1. LaYAgAl in F-43m, #216: r²SCAN D(E) averaged from about 0.4 eV below to about 0.4 eV above E_F 0.760 states/eV per atom
2. L12 Pt3Ag in Pm-3m, #221: r²SCAN D(E) averaged from about 0.4 eV below to about 0.4 eV above E_F 0.825 states/eV per atom
3. HfNiPdSn in F-43m, #216: rev-vdW-DF2 D(E) averaged from about 0.4 eV below to about 0.4 eV above E_F 0.492 states/eV per atom
4. Y4SiAsS2 in P2/m, #10: r²SCAN+rVV10 (remark: doubtful) D(E) averaged from about 0.4 eV below to about 0.4 eV above E_F 0.213 states/eV per atom
5. MgV4O10 in Amm2, #38, W_V (9-fold site), 1-in-12 replacement: MS0 (remark: doubtful: the average over energy may be far from the value at the Fermi level itself, and can even change the other way) D(E) averaged from about 0.4 eV below to about 0.4 eV above E_F 0.086 states/eV per atom, spin polarisation of the electronic states near the Fermi level 58.11 %
6. MgZrCo4 in F-43m, #216: GGA-PBEsol D(E) averaged from about 0.4 eV below to about 0.4 eV above E_F 1.212 states/eV per atom, spin polarisation of the electronic states near the Fermi level -42.67 %, maximum atom-resolved spin moment 0.888 Bohr magnetons
7. Mg4Ni2PdCu in C2/m, #12: GGA-PBEsol D(E) averaged from about 0.4 eV below to about 0.4 eV above E_F 0.458 states/eV per atom, Mg4Pd3Cu–Mg4Ni3Cu mixing energy (R-3m endmembers as reference) 6.749 meV/atom
8. V4AlS8 in F-43m, #216, O_S (3-fold site), 3.12% O substitution: MS-PBEl D(E) averaged from about 0.4 eV below to about 0.4 eV above E_F 0.269 states/eV per atom, spin polarisation of the electronic states near the Fermi level 90.68 %, total spin magnetic moment of the cell 28 Bohr magnetons, maximum atom-resolved spin moment 1.787 Bohr magnetons
9. Y3Ru2Ni in P4/mmm, neutral Ru vacancy, 24-atom cell: HISS D(E) averaged from about 0.4 eV below to about 0.4 eV above E_F 0.356 states/eV per atom
10. Ru3Pd4 in C2/m: r²SCAN D(E) averaged from about 0.4 eV below to about 0.4 eV above E_F 1.177 states/eV per atom
11. AlB3P2As2 in P3m1, #156, Se_P (site 1 of 2), 1-in-8 replacement: LDA D(E) averaged from about 0.4 eV below to about 0.4 eV above E_F 0.170 states/eV per atom
12. Pd2In3 in P-3m1: SG4 D(E) averaged from about 0.4 eV below to about 0.4 eV above E_F 0.283 states/eV per atom